ScAlV2O6 in P1; r2SCAN+U and HSE06 (remark: signs depend on the cell's orientation); piezoelectric matrix element d21 (strain-charge form): -0.9 pC/N; piezoelectric matrix element d22 (strain-charge form): -0.3 pC/N; piezoelectric matrix element d23 (strain-charge form): -0.1 pC/N; piezoelectric matrix element d24 (strain-charge form): 8.7 pC/N; piezoelectric matrix element d25 (strain-charge form): 1.2 pC/N; piezoelectric matrix element d26 (strain-charge form): -4.9 pC/N
KAg2PS4 in I-42m, holes in the valence band; r2SCAN + SOC; maximum power factor divided by relaxation time at 300 K: 10 ×10¹⁰ W/(m K² s); maximum power factor divided by relaxation time at 600 K: 27 ×10¹⁰ W/(m K² s); maximum power factor divided by relaxation time at 900 K: 41 ×10¹⁰ W/(m K² s)
LaPt4In in F-43m; r2SCAN meta-GGA (remark: has imaginary modes; without LO-TO splitting); top zone-centre optical mode: 218 cm-1
YInS2 in R3m; r2SCAN and r2SCAN+rVV10; static εr: 39.8
ordered CuGa0.5Al0.5Se2 in I-42m; r2SCAN meta-GGA; √⟨u_c²⟩ of Se at 298 K: 0.092 Å; root-mean-square displacement of selenium perpendicular to the c axis at 298 K: 0.096 Å
AgAlSeS in Cc; r2SCAN meta-GGA; main Raman peak position: 243 cm-1; area percentage of the strongest Raman peak: 43; Raman efficiency (strongest line): 640 ×10⁻⁹ per cm per sr; Raman scattering efficiency integrated over the whole spectrum: 1500 ×10⁻⁹ per cm per sr; average electronic contribution to the dielectric constant: 5.68
V(SeO3)2 in P21/c, at 600 K; r2SCAN+U; phonon frequency below which 50% of the heat is carried for a grain size of 100 nm: 58 cm-1; phonon frequency below which 90% of the heat is carried for a grain size of 100 nm: 261 cm-1
ordered HfSe1.5S0.5 in P-3m1, at 600 K; r2SCAN+rVV10; cubic anharmonicity of the forces at classical thermal amplitudes as a percentage of the harmonic term: 24; four-phonon percentage of the total scattering rate of heat-carrying phonons: 15; percentage contribution of tunneling to thermal conductivity: 6
monoclinic barium carbonate; r2SCAN meta-GGA; average on-site harmonic force constant for barium: 102 N/m; average on-site harmonic force constant for carbon: 875 N/m; average on-site harmonic force constant for oxygen: 366 N/m
FePdTeO6 in P42nm; PBEsol+U (remark: signs depend on the cell's orientation); piezoelectric matrix element d15 (strain-charge form): 3.1 pC/N; piezoelectric matrix element d31 (strain-charge form): 3.3 pC/N; piezoelectric matrix element d33 (strain-charge form): -4.5 pC/N
BaMoO3 in C2221; r2SCAN+U and PBEsol+U; clamped-ion dielectric permittivity ε(∞): 6.87; index of refraction (n): 2.62; refractive index anisotropy (Δn): 0.409; reflectivity below the band gap: 0.200; electronic polarisability: 11.4 Å³ per formula unit; highest longitudinal-optic (LO) polar mode frequency: 725 cm-1
V5S4 in I4/m; r2SCAN meta-GGA; dω/dP of the highest-frequency phonon: 7.0 cm-1/GPa; Grüneisen parameter γi of the highest-wavenumber mode: 0.97; lowest Grüneisen parameter among modes from 50 cm-1 upward: 0.88; B: 54 GPa
SrGaAs in Pnma; r2SCAN + SOC (remark: The undoped crystal's own electrons and holes change the coefficient by 10 μV/K or more up to 10²⁰ per cm³ at 300 K, up to 10²⁰ at 600 K and up to 10²⁰ at 900 K, and the second set's often at heavier doping and lower temperature too. Those values hang on the overlap, and on giving electrons and holes the same relaxation time. r2SCAN can close a real gap. HSE06 gives these bands no gap); intrinsic Seebeck coefficient at 300 K with DOS scattering: 12 μV K⁻¹; intrinsic Seebeck coefficient at 600 K with DOS scattering: 15 μV K⁻¹; intrinsic Seebeck coefficient at 900 K with DOS scattering: 29 μV K⁻¹
lanthanum nickel manganese oxide (La2NiMnO6) in P21/c, at 600 K; r2SCAN+U; lattice thermal conductivity: 2.2 W/m·K; isotopically pure lattice thermal conductivity: 2.2 W/m·K; phonon thermal conductivity for a grain size of 100 nm: 1.9 W/m·K; lattice thermal diffusivity: 0.66 mm²/s; heat capacity at constant volume (Cv): 3.33 MJ/(m³ K); heat-capacity-weighted anharmonic phonon linewidth as a percentage of frequency: 5.3
AgScS2 in P-3m1; r2SCAN meta-GGA; √⟨u_c²⟩ of Ag at 298 K: 0.116 Å; root-mean-square displacement of silver perpendicular to the c axis at 298 K: 0.222 Å; √⟨u_c²⟩ of Sc at 298 K: 0.099 Å; root-mean-square displacement of scandium perpendicular to the c axis at 298 K: 0.091 Å; √⟨u_c²⟩ of S at 298 K: 0.100 Å; root-mean-square displacement of sulfur perpendicular to the c axis at 298 K: 0.092 Å
HfAl4C4 in P-3m1, at 600 K; r2SCAN meta-GGA (remark: metallic, and in good metals electrons carry most of the heat; by r2SCAN, their part is 6.7 W/(m K) at 300 K; the lattice part leaves out scattering by electrons, so may be too high); lattice thermal conductivity: 7.7 W/m·K; isotopically pure lattice thermal conductivity: 7.8 W/m·K; phonon thermal conductivity for a grain size of 100 nm: 6.5 W/m·K; lattice thermal diffusivity: 2.4 mm²/s; heat capacity at constant volume (Cv): 3.17 MJ/(m³ K); heat-capacity-weighted anharmonic phonon linewidth as a percentage of frequency: 2.2
ordered Hf0.5Ti0.5O2 in P21212, holes in the valence band; r2SCAN + SOC; Seebeck coefficient at 600 K and a carrier concentration of 1e+18 cm⁻³: 816 μV K⁻¹; Seebeck coefficient at 600 K and a carrier concentration of 1e+19 cm⁻³: 618 μV K⁻¹; Seebeck coefficient at 600 K and a carrier concentration of 1e+20 cm⁻³: 421 μV K⁻¹; Seebeck coefficient at 600 K and a carrier concentration of 1e+21 cm⁻³: 235 μV K⁻¹
Sr3Ge2N2 in P21/m; r2SCAN + SOC (remark: The undoped crystal's own electrons and holes change the coefficient by 10 μV/K or more up to 10²¹ per cm³ at 300 K, up to 10²¹ at 600 K and up to 10²¹ at 900 K, and the second set's often at heavier doping and lower temperature too. Those values, of which some even have their sign reversed, hang on the overlap, and on giving electrons and holes the same relaxation time. r2SCAN can close a real gap. HSE06 gives these bands no gap); undoped thermopower at 300 K with ∇T along the direction of best electrical conduction: -3 μV K⁻¹; undoped thermopower at 600 K with ∇T along the direction of best electrical conduction: -7 μV K⁻¹; undoped thermopower at 900 K with ∇T along the direction of best electrical conduction: -12 μV K⁻¹; intrinsic S at T = 300 K along the principal axis with the second-largest σ: 3 μV K⁻¹; intrinsic S at T = 600 K along the principal axis with the second-largest σ: 5 μV K⁻¹; intrinsic S at T = 900 K along the principal axis with the second-largest σ: 6 μV K⁻¹
BiInIrO6 in P-31c, at 600 K; r2SCAN meta-GGA; median MFP of heat-carrying phonons: 2.4 nm; v_median of heat-carrying phonons: 1.9 km/s; τ_median of heat-conducting phonons: 1.6 ps
SrYAgTe2S in Cmcm, at 600 K; r2SCAN+rVV10; phonon frequency below which 50% of the heat is carried for a grain size of 100 nm: 40 cm-1; phonon frequency below which 90% of the heat is carried for a grain size of 100 nm: 110 cm-1
AgAlGeSe4 in I-4; r2SCAN and r2SCAN+rVV10; largest linear electro-optic coefficient: 5.22 pm/V; (n³r)_max: 98.8 pm/V; highest n³r normalized by the relative permittivity in the field direction: 10.6 pm/V
ThCu2Si2 in I4/mmm; PBEsol + SOC; intraband plasma frequency Ωp: 3.6 eV; r.m.s. band velocity at the Fermi level: 0.55 ×10⁶ m/s; D(EF) including both spins: 0.27 per eV per atom; Eliashberg coupling constant λ: 0.25; λtr: 0.26; phonon energy ħω where cumulative λtr(ω) reaches λtr/2: 13 meV
Ba2Ti7O16 in R-3, holes in the valence band; r2SCAN + SOC; Seebeck coefficient at 600 K and a carrier concentration of 1e+18 cm⁻³: 810 μV K⁻¹; Seebeck coefficient at 600 K and a carrier concentration of 1e+19 cm⁻³: 612 μV K⁻¹; Seebeck coefficient at 600 K and a carrier concentration of 1e+20 cm⁻³: 413 μV K⁻¹; Seebeck coefficient at 600 K and a carrier concentration of 1e+21 cm⁻³: 214 μV K⁻¹
CoGeS in P21/c; r2SCAN + SOC (remark: The undoped crystal's own electrons and holes change the coefficient by 10 μV/K or more up to 10¹⁸ per cm³ at 300 K, up to 10²⁰ at 600 K and up to 10²⁰ at 900 K, and the second set's often at heavier doping and lower temperature too. Those values hang on the gap, and on giving electrons and holes the same relaxation time. r2SCAN usually makes a gap too narrow. HSE06 gives these bands a gap of 0.39 eV); Seebeck coefficient α without doping (third most conductive axis, T = 300 K): 66 μV K⁻¹; Seebeck coefficient α without doping (third most conductive axis, T = 600 K): 65 μV K⁻¹; Seebeck coefficient α without doping (third most conductive axis, T = 900 K): 117 μV K⁻¹